When t-phase HfO2 (P42/nmc) with 6.25% Ca (cation-site basis) and 3.12% compensating O vacancies (O-site basis) (zero external stress, random alloy modelled by one Hf30Ca2O62 SQS) is calculated with r²SCAN+rVV10 (remark: not checked against measurements; the tetragonal cell is distorted, and is tetragonal only on average), the K_VRH is 218 GPa and the G_VRH is 85 GPa.

When Hf0.5Zr0.5O2:Ni (6.25 cat%) in the monoclinic P21/c phase with compensating V_O on 3.12% of sites (zero external stress, random alloy modelled by one Hf15Zr15Ni2O62 SQS) is calculated with r²SCAN+rVV10 (remark: not checked against measurements), the K_VRH is 188 GPa and the G_VRH is 91 GPa.

When t-phase HfO2 (P42/nmc) with 6.25% Al (cation-site basis) and 1.56% compensating O vacancies (O-site basis) (zero external stress, random alloy modelled by one Hf30Al2O63 SQS) is calculated with r²SCAN+rVV10 (remark: not checked against measurements; the tetragonal cell is distorted, and is tetragonal only on average), the K_VRH is 220 GPa and the G_VRH is 81 GPa.

When charge-compensated Gd/Si co-doped polar orthorhombic ZrO2 (Pca2_1) with Gd on 6.25% and Si on 3.12% of cation sites and vacancies on 1.56% of O sites (zero external stress, random alloy modelled by one Zr29Gd2SiO63 SQS) is calculated with DFT (r2SCAN) (remark: not checked against measurements), the K_VRH is 191 GPa and the G_VRH is 85 GPa.